First-principles data

| Formula | Space group | Case | Functional | Result |
|---|---|---|---|---|
| Co2 Ni1 Si6 | I4/mmm | -1.2% equibiaxial strain in (001) | DFT (PBE) | minimum optical phonon frequency ω_min at the Γ point (imaginary modes negative) 153.0 1/cm |
| Cd2 F1 N1 | P-3m1 | - | PET-MAD-S 1.6 (machine-learned potential) | minimum optical phonon frequency ω_min at the Γ point (imaginary modes negative) -125.7 1/cm |
| O4 Ta1 Y1 | Cmmm | - | DFT (PBEsol) | minimum optical phonon frequency ω_min at the Γ point (imaginary modes negative) -97.82 1/cm; direction-averaged optical dielectric constant 4.916; static refractive index n(0) averaged over directions 2.217 |
| Al2 Co1 Ni1 | Cmmm | - | PET-OMat-S (machine-learned potential) | minimum optical phonon frequency ω_min at the Γ point (imaginary modes negative) 145.6 1/cm |
| Ag1 Cl8 Cu1 Y2 | P-4 | - | SevenNet-l3i5 (machine-learned potential) | minimum optical phonon frequency ω_min at the Γ point (imaginary modes negative) 32.00 1/cm |
| Ag2 O4 Pb1 Pd1 | I-4m2 | - | SevenNet-l3i5 (machine-learned potential) | minimum optical phonon frequency ω_min at the Γ point (imaginary modes negative) -205.0 1/cm |
| Se8 Si1 Sn3 | Immm | - | MACE-MPA-0 (machine-learned potential) | minimum optical phonon frequency ω_min at the Γ point (imaginary modes negative) -120.0 1/cm |
| Cd1 Pb1 S1 Se1 | Pmm2 | - | PET-OMat-S (machine-learned potential) | minimum optical phonon frequency ω_min at the Γ point (imaginary modes negative) 31.71 1/cm |
| Pb1 Se2 Zn1 | R-3m | -1.2% equibiaxial strain in (0001) | SevenNet-l3i5 (machine-learned potential) | minimum optical phonon frequency ω_min at the Γ point (imaginary modes negative) -65.35 1/cm |
| Ge2CO2 | I-4m2 | - | PBE+D3(BJ) | minimum optical phonon frequency ω_min at the Γ point (imaginary modes negative) 161.6 1/cm; direction-averaged optical dielectric constant 5.026 |
| KLaSn2O6 | P4/mmm | - | SevenNet-l3i5 (machine-learned potential) | minimum optical phonon frequency ω_min at the Γ point (imaginary modes negative) 38.61 1/cm |
| Hg1 S2 | Pa-3 | - | DFT (PBE) | minimum optical phonon frequency ω_min at the Γ point (imaginary modes negative) 13.23 1/cm |